Calculations on tetragonal Ca3Mg4 [I4/mmm, No. 139] with OFR2 (remark: doubtful) yield a density of electronic states g(E) within roughly 0.2 eV on either side of the Fermi level of 0.559 states/eV per atom.